Calculated properties

RPBE//r2SCAN+rVV10 run on (101) α-cristobalite SiO2 bearing 4.9 OCH3 groups per nm², etch step (*O)3Si(OCH3) + HF(g) + H2O(g) → (*O)3SiF + CH3OH(g) + H2O(g) (HF replacing OCH3, with H2O as the proton's relay), 1.63 nm² cell (remark: r2SCAN+rVV10 missed its lab check on barriers) finished: activation barrier (from the adsorbed state) = 1.37 eV, transition-state energy (relative to the separated reactants) = 0.81 eV, reverse barrier (from the adsorbed products) = 0.06 eV, overall barrier (largest rise from any state to a later one, desorption included) = 1.37 eV
HSE06 ΔSCF on r2SCAN+rVV10 geometries run on AlN(0001), with three F for every four top Al atoms, Cl atom (bonded to H, and to Al of the surface; donating an H bond to F) of intact adsorbed HCl, coverage 1.00 per nm² (remark: not checked against measurements; the slab has an unscreened polarization field; at best metastable, as a reacted form is lower; a bond of the surface opens) finished: core-level Cl 2p3/2 binding-energy shift (relative to Cl bonded to H in gaseous HCl) = -0.68 eV
DD-RSH-CAM run on Pb2ZrTiO6 (space group R3m), Ru on Zr's site finished: zero phonon line (hole capture at charge -1) = 2.23 eV, relaxation energy (hole capture at charge -1) = 0.94 eV, mean phonon energy (hole capture at charge -1) = 69 meV, classical barrier to nonradiative capture (hole capture at charge -1) = 0.44 eV, emission peak if radiative (hole capture at charge -1) = 1.29 eV, emission width at 300 K (hole capture at charge -1) = 0.64 eV
r2SCAN+rVV10 run on clean CuO(111), reaction CuCl2* + NH3(g) → CuCl2(NH3)* at a top Cu atom (originally bonded to 3 O), 1.39 nm² cell (remark: not checked against measurements; a state may be metastable; r2SCAN+rVV10 distorts this crystal's cell) finished: reaction energy of the ligand's uptake = -0.35 eV
r2SCAN run on interstitial O atom close to the interface between SiO2 and 4H-SiC(1-100), 0.0 Å into the 4H-SiC from interface 2, bonded to 2 Si at charge +1, bonded to 2 Si at charge -2, Fermi level at the VBM of 4H-SiC, against O2 molecules (remark: one site in one model; the defect moves or rebonds away from this site; not checked against measurements) finished: formation energy (charge 0) = -0.68 eV, formation energy (charge -2) = 3.69 eV
RPBE//rev-vdW-DF2 run on the reaction CH3OH* → CH3* + OH* on Rh(211) precovered with 9.4 CO per nm², 1.07 nm² cell (remark: the layer rearranges into a higher form than its reference, and a lower one may exist) finished: reverse activation barrier from the separately adsorbed products = 1.53 eV
G0W0@ωB97X-D3(BJ)//ωB97X-D3(BJ) run on gaseous MoCl4(OtBu), name: (tert-butoxo)tetrachloromolybdenum (remark: not checked against measurements) finished: binding energy of occupied level 7 (counted from the highest, with levels of like energy grouped) = 11.5 eV, binding energy of occupied level 8 (counted from the highest, with levels of like energy grouped) = 12.2 eV, binding energy of occupied level 9 (counted from the highest, with levels of like energy grouped) = 12.5 eV, binding energy of occupied level 10 (counted from the highest, with levels of like energy grouped) = 13.2 eV, binding energy of occupied level 11 (counted from the highest, with levels of like energy grouped) = 13.3 eV, binding energy of occupied level 12 (counted from the highest, with levels of like energy grouped) = 13.7 eV
ωB97M-V/C-PCM//B3LYP-D4 run on aqueous SiH2(GeH3)-GeH3 + HF2⁻ reaction (Si–Ge cleavage, SiGe cluster model), 1 further explicit water, etchant at 1 mol/L, associative path (remark: this method missed its lab check; with so few waters the separated reactants lie too high, so the etchant seems too reactive) finished: Gibbs energy of the reactant complex relative to the separated reactants (25 °C) = 38.3 kJ/mol, Gibbs energy of the first transition state relative to the separated reactants (Si-F forms, 25 °C) = 64.0 kJ/mol, Gibbs energy of the intermediate relative to the separated reactants (adduct, 25 °C) = 47.3 kJ/mol, Gibbs energy of the second transition state relative to the separated reactants (Si-Ge breaks and 2 H transfers, 25 °C) = 95.6 kJ/mol, Gibbs energy of the product complex relative to the separated reactants (25 °C) = -53.8 kJ/mol
RPBE//rev-vdW-DF2 run on SiH3SiHSiH3 adsorbed on Ru/Si-terminated CsCl-type RuSi(110) precovered with 12.3 O per nm², 0.97 nm² cell (remark: the same calculation in rev-vdW-DF2 missed its lab check on clean surfaces; the surface itself rearranges; the layer rearranges into a lower form than its reference; the search may have missed a lower arrangement of the layer; may include a further rebuilding of the surface) finished: formation energy (against SiH4(g) and H2(g)) = 0.71 eV
r2SCAN-D4/SMD//B3LYP-D4 with no outer waters run on the aqueous equilibrium [Hf(HPO4)(OH)4(H2O)]²⁻ + H3PO4 ⇌ [Hf(HPO4)(H2PO4)(OH)3(H2O)]²⁻ + H2O, ligand, in any protonation state: phosphate (remark: not checked against measurements, and ωB97M-V/SMD's mean absolute error on binding constants is 9.3 log units) finished: log10 of the equilibrium constant at 25 °C = 14.4
HISS run on rutile TiO2 (space group P42/mnm), vanadium (V, which isn't a vacancy) on Ti's site, net spin 0 μB at charge +1 and 1 μB at charge 0 (remark: depends on the cell's size; such values missed their lab check) finished: emission width at 0 K (electron capture at charge +1) = 0.62 eV
HSE06 on r2SCAN+rVV10 geometries run on polar o-ZrO2 co-doped with cation-site La (6.25%) and anion-site Cl (3.12%), stress-free, one quasi-random Zr30La2O62Cl2 cell, uniform polarization reversal through the tetragonal structure finished: computed band gap (at the transition state) = 5.27 eV
LDA + Kubo-Greenwood on PBEsol geometries run on Mo (space group Im-3m), Zr randomly substituted for Mo, 12.0 per 100 lattice sites, atoms at rest, averaged over directions finished: residual resistivity = 11.1 μΩ cm, residual resistivity per defect concentration = 0.92 μΩ cm per % of sites
r2SCAN+rVV10 run on hydroxylated monoclinic HfO2(-111), with 2.3 terminal OH and 2.3 bridging OH per nm², surface Hf atom (bonded to 6 O, and to O of the adsorbate; 1.9 Å below the adsorbate-free surface's top heavy atom) beside the adsorbed product of the step O-W(NtBu)2(NMe2)* + H2O → O-W(NtBu)2(OH)* + HNMe2 (earlier: W(NtBu)2(NMe2)2 binds at O-H and loses NMe2 as HNMe2), coverage 0.76 per nm² (remark: the product may have lower forms) finished: shortest bond length Hf-O = 2.02 Å, longest bond length Hf-O = 2.28 Å, bond length Hf-O (to the adsorbate) = 2.29 Å
rev-vdW-DF2 run on AlH(CH3)2* → Al(CH3)2* + H* over Al-terminated Al3Ta(110) in the presence of 3.6 N(CH3)2 per nm², 1.4 nm² cell (remark: this method missed its lab check on clean surfaces' barriers; the layer rearranges into a higher form than its reference, and a lower one may exist) finished: reverse activation barrier from the separately adsorbed products = 0.71 eV
PBEsol run on diffusion of Ru along the Σ11 (113)[1-10] symmetric tilt GB in fcc Ir (remark: the same calculation in r2SCAN missed its lab check) finished: energy of the substitutional Ru above the most stable state of Ru there = 0.00 eV, energy of the pair of substitutional Ru and a vacancy on Ir sites above the most stable state of Ru there = 1.67 eV
r2SCAN run on BN (space group F-43m), interstitial zinc diffusion, path: the lowest for long-range travel, charge 0 (remark: not checked against measurements) finished: migration barrier = 3.98 eV, migration volume (positive if pressure raises the barrier) = -1.8 Å³, slope of the migration barrier with tensile biaxial strain in the (001) plane (minimum over orientations) = 1 meV/%, slope of the migration barrier with tensile biaxial strain in the (001) plane (maximum over orientations) = 124 meV/%, slope of the migration barrier with tensile strain under uniaxial stress along [110] (minimum over orientations) = -138 meV/%, slope of the migration barrier with tensile strain under uniaxial stress along [110] (maximum over orientations) = 224 meV/%
scalar-relativistic ωB97M-V run on an isolated pair of neutral Re and Os atoms, lowest electronic state found, relative to the separate atoms (remark: not checked against measurements) finished: interaction energy (1 Å apart) = 284.7 eV
r2SCAN run on Ga at the coincidence interface of Cu(111) with bcc Ta(110), one solute atom per 0.78 nm², matched at 14:10 surface cells, rotated by 10.2°, Ta strained by 3.1% and -2.7% (remark: this method missed its lab check; an idealized interface, with no sites tried inside the Ta; the conductor would break within itself first) finished: Rice-Wang change in the work of separation per solute atom (negative if embrittling) (solute on the Cu fracture surface) = -0.28 eV, change in the work of separation per area (solute on the Cu fracture surface) = -0.06 J/m²
rev-vdW-DF2 run on H2 adsorbed on Si-terminated NiSi2(111) precovered with 9.5 Cl per nm², 1.15 nm² cell (remark: the surface itself rearranges) finished: net Bader charge on the adsorbate = 0.00 e, work function change on adsorption = 0.00 eV, highest harmonic wavenumber of the adsorbate = 4290 cm-1
HSE06 on r2SCAN geometries run on Pmc21 MgZnO2 doped with 1.3×10^21 cm^-3 Nb on Zn sites (6.25% substitution), ordered alloy, periodic array of neutral dopants, at the undoped r2SCAN lattice, no spin-orbit coupling (remark: not checked against measurements; unreliable, as the coarse k-mesh may polarize the carriers falsely) finished: magnetic moment per dopant = 2.07 μB, magnetic moment on Nb = 1.51 μB, magnetic moment on Nb's neighbors = 0.10 μB
r2SCAN ΔSCF run on amorphous oxide of In and Ga in the atomic ratio 1:1, O atom (of a hydroxyl; neighbours Ga at 1.89 Å (which has 4 O), In at 2.16 Å (5 O), In at 2.61 Å (6 O); H at 1.040 Å; 1.04 Å from the defect) at interstitial H (charge +1; as a hydroxyl; nearest metals Ga at 2.4 Å, Ga at 2.7 Å, In at 2.8 Å, In at 2.8 Å and In at 2.8 Å) (remark: a learned potential made the glass; without the cell's charged background, about 0.2 eV higher per unit of positive charge) finished: core-level O 1s binding-energy shift (relative to its element's mean in the defect-free film) = 1.57 eV
rev-vdW-DF2 run on bare W(110), ordered monolayer of the phosphonic acid C11H26NO3P (R-PO(OH)2 → RPO3H* + ½ H2, R = 11-aminoundecyl) (remark: not checked against measurements; a small difference, which magnifies errors) finished: reaction energy per added molecule (on going from 3.54 to 4.04 per nm², negative if favourable) = -3.7 eV, reaction energy per added molecule (on going from 4.04 to 4.72 per nm², negative if favourable) = -5.0 eV
PBEsol on HSE06 geometries run on Al2O3 layer on the (001) surface of silicon, Si dangling bond (backed by two Si and one O) with P in place of the Si (charge -1; spin moment 1 μB; 0.8 Å into the Si from the interface; nearest its centre are P at 0.0 Å, Si at 2.2 Å and Si at 2.2 Å) in a stack (remark: atoms' shifts narrowly missed their lab check; one small model of the interface; includes a wider rearrangement of the stack) finished: initial-state O 1s binding-energy shift caused by the defect (one atom 4.0 Å from the defect's centre, the lower in value of 2 sorts there) = -0.61 eV, initial-state O 1s binding-energy shift caused by the defect (one atom 4.0 Å from the defect's centre, the higher in value of 2 sorts there) = -0.11 eV
spin-polarized r2SCAN+rVV10 on geometries relaxed without spin run on a shorted capacitor of polar (Pca21) Hf0.5Zr0.5O2 (001) on Ti-ended TiN(111) and under Ta(110), 8 cation planes thick, ordered alloy, rock-salt TiN and bcc Ta strained to fit the film, abrupt single-domain model, polarization counted from cubic fluorite, at the top electrode (remark: the same calculation in r2SCAN+rVV10 missed its lab check; includes any change in the interface's bonding) finished: change in the electron barrier on polarization switching (pointing away from the electrode minus toward it) = -0.67 eV
r2SCAN+rVV10 run on bare SrO-terminated tetragonal SrTiO3(001) after adsorption of 9.9 HF per nm², removal of one surface atom as TiF4(g), 1.21 nm² cell (remark: not checked against measurements; a rebuilt layer, which a real surface needn't reach; an upper bound) finished: removal energy (at the easiest site found, with any ligands taken from the surface) = 5.81 eV
r2SCAN-D4/SMD//B3LYP-D4 run on cleavage of the Sn-O bond in SnF3-OSi(OH)3 (a model cluster for Sn silicate) by aqueous H3PO4, 3 further explicit waters, etchant at 1 mol/L, a path on which the metal first binds the new group (remark: this method missed its lab check; in ωB97M-V/SMD it lies below a neighboring minimum, so is no barrier from that side; includes the metal's uptake of water; the metal may hold too few waters; forms with a further bridge, which can be much lower, were left out) finished: Gibbs energy of the second transition state relative to the separated reactants (H transfer, 25 °C) = -134.5 kJ/mol
r2SCAN run on beta-Si3N4, Ta_i center, net spin 1 μB at charge 0 and 0 μB at charge -1, in a metastable form at charge -1 (remark: one charge is never the lowest (negative U); this method missed its lab check) finished: transition level above valence band (0/-1) = 4.51 eV, transition level below conduction band (0/-1) = 0.48 eV
rev-vdW-DF2 run on elementary step CHC* → C2* + H* on the Al/Cu-terminated θ-CuAl2(101) surface (remark: not checked against measurements; the surface itself rearranges) finished: reaction energy (each species adsorbed separately) = 0.51 eV
r2SCAN run on amorphous oxide of Ga and Zn in the atomic ratio 2:1, Ga atom (with a share of the trapped electrons; neighbours O at 1.85, 1.88 and 1.90 Å; nearest metal Zn at 2.49 Å; 4.39 Å from the defect) at interstitial H (charge -1; as a hydroxyl; nearest metals Ga at 2.3 Å, Zn at 2.4 Å, Ga at 2.5 Å, Ga at 2.5 Å and Zn at 2.7 Å) (remark: such values missed their lab check; a learned potential made the glass; metals trap two of the electrons; includes a lasting rearrangement of the glass) finished: quadrupole coupling C_Q of ⁷¹Ga = -11.8 MHz, field-gradient asymmetry η = 0.82
LAK on r2SCAN geometries run on amorphous oxide of Ga and Zn in the atomic ratio 1:2, O atom (bonded to 2 Ga and 1 Zn; 2.46 Å from the defect) at an O vacancy with one H 3.9 Å away (charge -1; as H on metal; the missing O was bonded to 1 Ga and 3 Zn; the metals nearest to the vacant site are Zn at 1.5 Å, Zn at 1.6 Å, Zn at 1.8 Å, Zn at 2.0 Å and Zn at 3.3 Å) (remark: such values missed their lab check; a learned potential made the glass; metals trap two of the electrons, and in HSE06 such forms are almost never as stable as charge +1) finished: quadrupole coupling C_Q of ¹⁷O = -4.30 MHz
r2SCAN+rVV10 run on isolated Mn atom adsorbed at the B-type ledge of Au(111) (triangular microfacet geometry) (remark: this method missed its lab check on metal adatoms; probably depends on the cell's size; one such structure, met by chance) finished: adsorption energy from the free atom, once it has entered or rearranged the surface = -3.743 eV